| Formula | Space group | Case | Functional | Remark | Result |
|---|---|---|---|---|---|
| Ge5Si3 | R3m | uniaxially strained by -1.2% along [11-20] | GFN1-xTB (tight binding) | - | lowest zone-centre optic mode frequency (negative when imaginary) 48.01 cm⁻¹ |
| HgCd3O4 | Pmmm | uniaxially strained by +1.5% along [010] | r2SCAN+D3(BJ)+SOC | - | average volume per atom 13 Å3/atom |
| SrLa2Al2 | Cmmm | - | PET-MAD-S 1.6 (machine-learned potential) | - | average volume per atom 33 Å3/atom |
| AgSr2LaSe4 | P2/m | - | r²SCAN | - | orientationally averaged effective hole mass (harmonic average) 0.605 m₀ |
| Ga5N3As2 | R3m | constrained to the Ga5N3P2 lattice | PET-OMat-S (machine-learned potential) | without LO-TO splitting | highest Γ-point phonon frequency 643 cm⁻¹ |
| LiInO2 | P3m1 | - | GGA-PBEsol | - | stiffness matrix element C33 165.7 GPa; stiffness matrix element C44 19.41 GPa; ν (Hill average) 0.331; aggregate compressional wave velocity V_P 5.415 km/s; isotropic aggregate V_S 2.723 km/s; θ_D^el 399.4 K |
| CdCN2 | R-3m | uniaxial [1-100] strain of +1.5%, laterally clamped | r²SCAN | - | E_strain 0.882 meV per atom; σ_uniaxial (tensile > 0) 1.740 GPa |
| Si2CGe | P6_3mc | -1.5% (0001) biaxial strain | LDA+SOC | - | electronic density of states near the Fermi level (within about 0.2 eV) 0.208 states/eV per atom |
| ZrPtS3Te | P3m1 | +1% biaxial strain in the (0001) plane | HSE06+D3(BJ) | - | average volume per atom 22 Å3/atom |
| Si2Al | P4/mmm | - | r²SCAN | - | ρ 3.012 g cm⁻³; average nearest-neighbor distance 2.557 angstrom; a-axis length 2.621 angstrom; unit cell dimension c 6.674 angstrom; mean bond length between the Si site and its 9 nearest neighbours 2.682 angstrom |
| InAl5As3Sb3 | P3m1 | -1.5% (11-20) biaxial strain | PET-OMAD-S (machine-learned potential) | - | lowest zone-centre optic mode frequency (negative when imaginary) 30.83 cm⁻¹ |
| Cs2Y2MgCdSe6 | Amm2 | on the lattice of Cs2Y2MgZnSe6 | GGA-PBEsol | - | static dielectric constant κ 12 |
| Ti4AuZn | P4/mmm | - | GGA-PBEsol | - | E_f -0.3 eV per atom |
| ScTiRh | P-62m | - | DFT-LDA | - | electronic density of states near the Fermi level (within about 0.2 eV) 1.246 states/eV per atom |
| MnNi3Ga2 | P-3m1 | -0.75% (0001) biaxial strain | r²SCAN | - | a-axis length 4.038 angstrom; unit cell dimension c 5.052 angstrom; ρ 8.622 g cm⁻³; average nearest-neighbor distance 2.447 angstrom; shortest Ni–neighbor distance in the first coordination shell 2.411 angstrom; maximum first-shell bond length around nickel 3.023 angstrom |
| CsNaSe | P-6m2 | constrained to the CsNaS lattice | DD-RSH-CAM | - | theoretical VBM–CBM gap 3.6 eV |